DFT results

VASP (HSE06 on PBE+U geometries) predicts that Hg in Al17Ga13In6N36 has a barrier to non-radiative hole capture of 0.413 eV, a DLTS peak position of 545 K and an energy of the luminescence band of 2.08 eV. HSE06 configuration-coordinate curves (equal parabolas), with PBE+U band edges corrected to HSE06 gives the mercury defect in Al14Ga20In2N36 a barrier to non-radiative hole capture of 0.687 eV. VASP (PBE+U) gives the mercury defect in Al5Ga27In4N36 a barrier to non-radiative hole capture of 0.260 eV and a radiative electron capture coefficient of 0.236 10⁻¹³ cm³/s. VASP (HSE06 on PBE+U geometries) gives the mercury defect in Al8Ga28N36 a barrier to non-radiative hole capture of 0.650 eV, a DLTS peak position of 626 K and an energy of the luminescence band of 2.39 eV. VASP (PBE+U) predicts that Hg in Al18Ga12In6N36 has a barrier to non-radiative hole capture of 0.334 eV, a DLTS peak position of 508 K and an energy of the luminescence band of 2.09 eV. HSE06 configuration-coordinate curves (equal parabolas), with PBE+U band edges corrected to HSE06 predicts that the arsenic defect in GaN has a barrier to non-radiative hole capture of 0.0685 eV.